Calculated properties

1. H-terminated Si(100)-(2×1), one H per dimer atom, etch step (*Si)2(*SiH)SiF + HF(g) → (*Si)2SiF2 + *SiH2 (HF breaking the Si-Si dimer bond; biaxially strained by -2%), 1.14 nm^2 surface supercell: transition-state theory on RPBE//r2SCAN+rVV10 (remark: r2SCAN+rVV10 missed its lab check on barriers) lg(r/s⁻¹) per free surface site at 25 °C, starting from the gas at a pressure of 1 Torr -20.5, lg(r/s⁻¹) per free surface site at 250 °C, starting from the gas at a pressure of 1 Torr -10.3, lg(r/s⁻¹) per free surface site at 600 °C, starting from the gas at a pressure of 1 Torr -4.8